Simulation summary

When lithium replacing carbon in 4H-SiC (4H polytype, Li displaced from the quasi-cubic C site into a vacancy-interstitial-like configuration, q = +1) is calculated with DFT-PBEsol (remark: from a small supercell, whose images affect the defect strongly; sensitive to a small gap between the defect's levels), the Li–Si bond-stretching force constant (7th closest Si atom among the neighbours of Li and of its original site) is 0.0 eV/Å².